Calculated properties

Task: estimate the optB88-vdW result for trigonal PbGe₂C (space group P3m1, no. 156) (under biaxial strain of -3% in the (0001) plane, other dimensions fixed).
Answer: density of states within about 0.2 eV of the Fermi level 0.431 states/eV per atom and mean Fermi velocity 5.847 10⁵ m/s

Task: estimate the DFT-PBEsol result for hexagonal ScMg₂ (space group P6₃/mmc, no. 194).
Answer: density of states within about 0.2 eV of the Fermi level 1.104 states/eV per atom

Q: What does WC give for RuPt (space group P-6m2)?
A: The density of states within about 0.2 eV of the Fermi level is 1.387 states/eV per atom and the mean Fermi velocity is 3.585 10⁵ m/s.

Q: What does rev-vdW-DF2 give for rhombohedral Hf₃Te₄ (space group R3̄m, no. 166) (under biaxial strain of +1.5% in the (0001) plane, other dimensions fixed)?
A: The density of states within about 0.2 eV of the Fermi level is 0.772 states/eV per atom.